DFT results

[rVV10] W2S3Se (space group Pc), neutral S-on-W antisite (next to 4 S and 2 Se), 48-atom cell: computed widest gap near the Fermi level = 0.358 eV, computed gap between filled and empty levels = 0.358 eV